Formula	System	Theory	Remark	Migration barrier of the pair of substitutional Co and a vacancy on Cu sites (along [-101]) [eV]	Migration barrier of the pair of substitutional Co and a vacancy on Cu sites (along [1-21]) [eV]
Co diffusion along the coincidence interface of Cu(111) with C-terminated 3C-SiC(-1-1-1)	matched at 13:9 surface cells, rotated by 13.9°, SiC strained by -1.4% and -1.4%	RPBE	the same calculation in r2SCAN missed its lab check; an idealized interface	0.69	0.69